First-principles data

| formula | space group | system | method | remark | result |
|---|---|---|---|---|---|
| K3Ag2F7 | Ccce, no. 68 | neutral silver vacancy, 24-atom supercell, referenced to the pure elements | hybrid DFT (HSE06) | doubtful: it includes the strain energy of another functional's geometry | E_f 1.61 eV |
| YMo3WCu3O12 | R-3 | - | HSE03 | - | calculated energy gap 0.00 eV |